DFT results

formula & symmetry & theory & remark & lowest optical phonon at the zone centre (negative if imaginary) [cm⁻¹] \\
\hline
Nb$_2$CGa MAX phase & - & DFT (PBEsol) & - & 82.69 \\
PtPdCo$_4$ & R$\bar{3}$m, #166 & PET-OMat-S (machine-learned potential) & - & -76.91 \\
CaLa$_2$Sc & P$\bar{3}$m1, #164 & optB88-vdW & - & 37.45 \\
SbVC2 & R3m & PBE+D3(BJ) & - & 93.28 \\
BAl$_3$P$_2$As$_2$ & Pmm2, #25 & GFN1-xTB (tight binding) & - & 54.06 \\
sodium metathioantimonite & R$\bar{3}$m, #166 & DFT (PBE) & doubtful & 71.22 \\
Bi$_3$SbS$_6$ & R$\bar{3}$m, #166 & PBE+D3(BJ) & - & 45.63 \\
Au3Sn & P-6m2 & DFT-LDA & - & 30.85 \\